crystal	space group	method	mean separation ⟨d⟩ between lead and its 11 closest neighbors [angstrom]
Ti8Pb3Ge	Imm2	r2SCAN meta-GGA	2.960